Computed values

We ran DFT-r2SCAN on HfTi<sub>2</sub>Ir<sub>2</sub>In<sub>3</sub> (space group #38) and found that its ε″ (interband, 0.5 eV) is 40, its ε″ (interband, 0.75 eV) is 61, its ε″ (interband, 1 eV) is 53, its ε″ (interband, 1.25 eV) is 43, its ε″ (interband, 1.5 eV) is 43 and its ε″ (interband, 2 eV) is 26. When Zr3GaN (space group Cmcm) is calculated with DFT-r2SCAN, the ε″ (interband, 0.5 eV) is 29, the ε″ (interband, 0.75 eV) is 24, the ε″ (interband, 1 eV) is 21, the ε″ (interband, 1.25 eV) is 17, the ε″ (interband, 1.5 eV) is 20 and the ε″ (interband, 2 eV) is 18. We ran DFT-r2SCAN on Zr<sub>5</sub>AlSn<sub>3</sub> (space group #193) and found that its ε″ (interband, 0.5 eV) is 43, its ε″ (interband, 0.75 eV) is 34, its ε″ (interband, 1 eV) is 23, its ε″ (interband, 1.25 eV) is 19, its ε″ (interband, 1.5 eV) is 22 and its ε″ (interband, 2 eV) is 20. When Mg<sub>2</sub>Pd<sub>6</sub>B (space group #225) is calculated with DFT-r2SCAN, the ε″ (interband, 3 eV) is 8.5 and the ε″ (interband, 5 eV) is 4.9. When Hf2Pd3Cu3 (space group R32) is calculated with DFT-r2SCAN, the ε″ (interband, 3 eV) is 17 and the ε″ (interband, 5 eV) is 12. When Ca<sub>8</sub>PtSn<sub>2</sub> (space group #12) is calculated with DFT-r2SCAN, the ε″ (interband, 3 eV) is 8.1 and the ε″ (interband, 5 eV) is 4.2. When AgAl6 (space group P-1) is calculated with DFT-r2SCAN, the ε″ (interband, 0.5 eV) is 164, the ε″ (interband, 0.75 eV) is 76, the ε″ (interband, 1 eV) is 43, the ε″ (interband, 1.25 eV) is 28, the ε″ (interband, 1.5 eV) is 23 and the ε″ (interband, 2 eV) is 32. When Ca<sub>2</sub>MgSn (space group #225) is calculated with DFT-r2SCAN, the ε″ (interband, 0.5 eV) is 40, the ε″ (interband, 0.75 eV) is 31, the ε″ (interband, 1 eV) is 33, the ε″ (interband, 1.25 eV) is 33, the ε″ (interband, 1.5 eV) is 14 and the ε″ (interband, 2 eV) is 17.